Simulation summary

- PuRh2Au (P4/mmm, No. 123): r2SCAN DOS at the Fermi level 0.83 per eV per atom
- Sc2Nb3Si4 (P2_1/c, No. 14): r2SCAN DOS at the Fermi level 0.42 per eV per atom